Computed values

Compound  Space group  System  Method  Remark  Result
hexagonal KNbO2  P6_3/mmc, #194  -  r2SCANh  -  V/N 13 Å3/atom
trigonal MoRe2C  P3m1, #156  -  r²SCAN  -  rigidity modulus 161 GPa; E-modulus 420 GPa
orthorhombic CaReB4  Pbam, #55  (041) surface plane  r²SCAN  -  E_surf 2.2 J/m^2
Na3CrGe12Te16  R3m  -  r²SCAN  the magnetic order is undecided  magnetic moment per atom 0.0 μB per atom